Simulation summary

1. ScGaO3 [C2/m]: the study of doping limits (r2SCAN, against HSE06's band edges) p-type doping limit above the valence-band top 0.84 eV, n-type doping limit below the conduction-band bottom 0.25 eV
2. Mg2ZnAs2 [Ibca]: the study of doping limits (r2SCAN+rVV10, against HSE06's band edges) p-type doping limit above the valence-band top 0.29 eV, n-type doping limit below the conduction-band bottom 0.22 eV
3. aluminum nitride (AlN): the study of doping limits (r2SCAN, against HSE06's band edges) p-type doping limit above the valence-band top 0.23 eV, n-type doping limit below the conduction-band bottom -0.21 eV
4. LaNdTe3 [Pnma]: the study of doping limits (r2SCAN+rVV10, against HSE06's band edges) p-type doping limit above the valence-band top -0.46 eV, n-type doping limit below the conduction-band bottom -1.35 eV, lower doping limit -1.35 eV
5. In10Sn2O19 [Cmc21]: the study of doping limits (r2SCAN, against HSE06's band edges) p-type doping limit above the valence-band top 2.10 eV
6. AgPS [Pbcn]: the study of doping limits (r2SCAN, against HSE06's band edges) p-type doping limit above the valence-band top -0.65 eV, n-type doping limit below the conduction-band bottom 0.928 eV
7. Sr3Ta2O8 [I41/a]: the study of doping limits (r2SCAN, against HSE06's band edges) p-type doping limit above the valence-band top 1.76 eV
8. Rb2TeSe4 [C2/m]: the study of doping limits (r2SCAN+rVV10, against HSE06's band edges) p-type doping limit above the valence-band top -0.31 eV